* [Ce(CO₃)(H₂O)₇]⁺ cation in water, capped square antiprismatic, doublet, ligand bound by 2 O; ligand, in any protonation state: carbonate: ωB97M-V/SMD//B3LYP-D4 with no outer waters IAO partial charge of Ce 1.42 e, net charge on the CO₃ ligand from IAO population analysis -1.45 e, IAO charge per coordinated H2O (avg.) 0.15 e, max q_IAO(H) 0.426 e, Ce spin population 1.01